ScCo2Si2 [I4/mmm]
functional: isotropic Eliashberg theory in r2SCAN
r2SCAN-based isotropic Migdal–Eliashberg critical temperature corrected for spin-orbit interaction where applicable: 0.0 K

DyNiZn [P-62m]
functional: isotropic Eliashberg theory in r2SCAN
r2SCAN-based isotropic Migdal–Eliashberg critical temperature corrected for spin-orbit interaction where applicable: 2.3 K

Nb2MoOs [F-43m], spin-orbit: if heavy
functional: Eliashberg theory (on r2SCAN's linear response, with PBEsol's spin-orbit correction)
r2SCAN-based isotropic Migdal–Eliashberg critical temperature corrected for spin-orbit interaction where applicable: 0.0 K
anisotropic Eliashberg Tc (r2SCAN, with any spin-orbit correction): 0.0 K
r2SCAN electron-phonon coupling constant λ including any spin-orbit correction: 0.24
Allen-Dynes logarithmic average frequency ωln (r2SCAN, any SOC correction included): 20.2 meV
Sommerfeld coefficient γ (r2SCAN, SOC-corrected where applicable): 3.92 mJ/(mol K²)
λ⟨ω²⟩: 117 meV²

Y3InN2 [P63/mmc]
functional: isotropic Eliashberg theory in r2SCAN
r2SCAN-based isotropic Migdal–Eliashberg critical temperature corrected for spin-orbit interaction where applicable: 1.3 K

SrNi2Si2N [I4/mmm]
functional: isotropic Eliashberg theory in r2SCAN
r2SCAN-based isotropic Migdal–Eliashberg critical temperature corrected for spin-orbit interaction where applicable: 0.0 K

Ca3Pd4Ge4 [Immm], spin-orbit: if heavy
functional: isotropic Eliashberg theory in r2SCAN
r2SCAN-based isotropic Migdal–Eliashberg critical temperature corrected for spin-orbit interaction where applicable: 0.1 K

SrCu3Si2 [P6/mmm], spin-orbit: if heavy
functional: isotropic Eliashberg theory in r2SCAN
r2SCAN-based isotropic Migdal–Eliashberg critical temperature corrected for spin-orbit interaction where applicable: 1.8 K

Sc3GeS2 [C2/m], spin-orbit: if heavy
functional: isotropic Eliashberg theory in r2SCAN
r2SCAN-based isotropic Migdal–Eliashberg critical temperature corrected for spin-orbit interaction where applicable: 0.0 K